## ZrO2 (polar orthorhombic, No. 29) doped with Ga and Nb on 3.12% and 3.12% of the cation sites respectively, σ = 0, Zr30GaNbO64 SQS (one configuration), monodomain, direction 1 = longest axis, direction 3 = +P defined from the fluorite structure
r2SCAN meta-GGA results
remark: not checked against measurements
elastic constant C44: 81 GPa
elastic constant C55: 76 GPa
elastic constant C66: 112 GPa

## polar orthorhombic (Pca21) ZrO2 with N on 3.12% of the anion sites and compensating vacancies on 1.56% of the O sites, (111) film at 0% biaxial strain, Zr32O61N2 cell, single domain, axis 1 the long one and 3 along the polarization as counted from fluorite
DFT-LDA results
remark: not checked against measurements
elastic constant C44: 81 GPa
elastic constant C55: 87 GPa
elastic constant C66: 119 GPa

## yttrium-doped Hf0.5Zr0.5O2 in the polar Pca2_1 phase, Y on 6.25% of cation sites with compensating V_O on 1.56% of O sites, (001)-oriented film, ε = 0% (biaxial), one Hf15Zr15Y2O63 special quasirandom structure, monodomain, x1 along the long cell axis, x3 along P referenced to fluorite
DFT (PBEsol) results
remark: not checked against measurements
elastic constant C44: 81 GPa
elastic constant C55: 77 GPa
elastic constant C66: 112 GPa

## ZrO2, polar orthorhombic Pca21 structure, O sublattice 1.56% vacant with no charge compensation, single-domain (111)-oriented film, -2% biaxial strain, Zr32O63 supercell, axis 1 along the long axis, axis 3 along the polarization referenced to fluorite
r2SCAN meta-GGA results
remark: not checked against measurements
elastic constant C44: 89 GPa
elastic constant C55: 94 GPa
elastic constant C66: 132 GPa

## polar orthorhombic Hf0.5Zr0.5O2 (space group Pca2₁), (101)-oriented film, ε = +1% (biaxial), one Hf16Zr16O64 special quasirandom structure, monodomain, x1 along the long cell axis, x3 along P referenced to fluorite
r2SCAN meta-GGA results
remark: not checked against measurements
elastic constant C44: 88 GPa
elastic constant C55: 81 GPa
elastic constant C66: 121 GPa

## Ce-doped polar orthorhombic HfO2 (Pca2₁) with Ce on 9.38% of cation sites, σ = 0, Hf29Ce3O64 SQS (one configuration), monodomain, direction 1 = longest axis, direction 3 = +P defined from the fluorite structure
HSE06 hybrid DFT results
remark: not checked against measurements
elastic constant C44: 93 GPa
elastic constant C55: 82 GPa
elastic constant C66: 123 GPa